Simulation summary

Calculations on silver titanium phosphate (AgTi2(PO4)3) (space group R-3c) with r2SCAN meta-GGA yield a net magnetization of 0.00 μ_B/atom.
Calculations on Ni15O48PdSr16 (space group Cm) with r2SCAN+U yield a net magnetization of 0.00 μ_B/atom.
With r2SCAN meta-GGA, we obtain for Cu2SnZr (space group P63/mmc) a net magnetization of 0.00 μ_B/atom.
Calculations on PaSbO5 (space group Pmma) with r2SCAN meta-GGA yield a net magnetization of 0.00 μ_B/atom.
With r2SCAN meta-GGA, we obtain for Mn3Fe8Si5 (space group Pm-3m) a net magnetization of 0.00 μ_B/atom.
Calculations on GaNiPr (space group Pnma) with r2SCAN meta-GGA (remark: 4f moments left out) yield a net magnetization of 0.00 μ_B/atom.
Calculations on ScMnSi (space group P-62m) with r2SCAN meta-GGA yield a net magnetization of 0.00 μ_B/atom.
In experiments on AlFe2Mn (Fm-3m), the saturation moment per atom is 0.395 μB (L2_1). Calculations on Heusler AlFe2Mn (space group Fm-3m) with revTPSS yield a net magnetization of 0.00 μ_B/atom.
With r2SCAN meta-GGA, we obtain for Al4FeY (space group Pmma) a net magnetization of 0.00 μ_B/atom.
Calculations on Ca2IrO6Zn (space group P21/c) with r2SCAN meta-GGA yield a net magnetization of 0.00 μ_B/atom.
Calculations on Sc6SbS4 (space group Cmcm) with r2SCAN+rVV10 yield a net magnetization of 0.00 μ_B/atom.
With r2SCAN meta-GGA, we obtain for VNi8 (space group I4/mmm) a net magnetization of 0.32 μ_B/atom.
With r2SCAN meta-GGA, we obtain for Mn3N8Sr8 (space group C2/m) a net magnetization of 0.05 μ_B/atom.
With r2SCAN+U, we obtain for HfMo7Nb8O32 (space group Fmm2) a net magnetization of 0.07 μ_B/atom.
Calculations on Co2Ga2Ge (space group P-3m1) with r2SCAN+rVV10 yield a net magnetization of 0.00 μ_B/atom.
Calculations on InO2W (space group R-3m) with r2SCAN meta-GGA yield a net magnetization of 0.00 μ_B/atom.
With r2SCAN meta-GGA, we obtain for Ca3MgTe4 (space group R-3m) a net magnetization of 0.00 μ_B/atom.
Calculations on Bi3GaO6 (space group Cmc21) with r2SCANh yield a net magnetization of 0.00 μ_B/atom.
With r2SCAN meta-GGA, we obtain for rutile manganese(IV) oxide a net magnetization of 0.00 μ_B/atom.
Calculations on Bi2CoTb6 (space group P-62m) with r2SCAN meta-GGA (remark: 4f moments left out) yield a net magnetization of 0.37 μ_B/atom.
With r2SCANh, we obtain for AgIrS2 (space group R-3m) a net magnetization of 0.00 μ_B/atom.
With r2SCAN+rVV10, we obtain for CaIn2Se4 (space group R-3m) a net magnetization of 0.00 μ_B/atom.
With r2SCAN+rVV10, we obtain for CuGe3Y2 (space group Fmmm) a net magnetization of 0.00 μ_B/atom.
With r2SCAN meta-GGA, we obtain for C2CoLu (space group Amm2) a net magnetization of 0.00 μ_B/atom.
Calculations on FeIrO4 (space group Cmmm) with r2SCANh yield a net magnetization of 0.00 μ_B/atom.
With r2SCAN meta-GGA, we obtain for Cu48OsSn15 (space group Fmm2) a net magnetization of 0.00 μ_B/atom.
Calculations on Fe2GaNi5 (space group Fmmm) with r2SCAN meta-GGA yield a net magnetization of 1.04 μ_B/atom.
Calculations on Pb2IBrF2 (space group P4mm) with optB86b-vdW yield a net magnetization of 0.00 μ_B/atom.
Calculations on LuBi3O6 (space group R-3) with r2SCAN meta-GGA yield a net magnetization of 0.00 μ_B/atom.
Calculations on CePdSn (space group P-62m) with r2SCAN meta-GGA (remark: the magnetic order is undecided) yield a net magnetization of 0.00 μ_B/atom.
Calculations on Cu3LaNi4O12 (space group Im-3) with r2SCAN meta-GGA yield a net magnetization of 0.20 μ_B/atom.
Calculations on CdN3O6Rb (space group R3) with r2SCAN+rVV10 yield a net magnetization of 0.00 μ_B/atom.